crystal & system & theory & remark & mean Born effective charge of Ba along a [e] & mean Born effective charge of Ba along b [e] & mean Born effective charge of Ba along c [e] & mean Born effective charge of Li along a [e] & mean Born effective charge of Li along b [e] & mean Born effective charge of Li along c [e] \\
\hline
8-formula-unit perovskite BaZrO3 cell containing 1 La and 1 Li in place of Ba atoms & cell relaxed to zero stress, most favorable configuration found, in space group Pm, pseudocubic coordinate system with a ≤ b ≤ c & PBEsol on r²SCAN+rVV10 geometries & not checked against measurements & 2.66 & 2.69 & 2.77 & 1.18 & 1.14 & 1.02 \\